At the GGA-PBEsol level, TiSi (Cmmm) (-0.5% biaxial strain in the (010) plane) shows a longest Si bond length in the first coordination shell of 2.802 Å and an ε$_⊥$ (normal to the (010) plane) of 0.640 %.
According to r²SCAN, Mg$_2$GeSiO$_6$ (R3, no. 146) has a compression modulus of 199 GPa.
According to GGA-PBE, chalcopyrite CdSiAs2 (I-42d) has a volume of 24.8 Å3/atom.
According to GGA-PBEsol, WMoO$_6$ (tungsten molybdenum oxide) (Pmm2, no. 25) (uniaxially strained by +0.75% along [001]) has a strain-induced change in total energy of 0.167 meV per atom and a uniaxial tensile stress (negative in compression) of 1.006 GPa.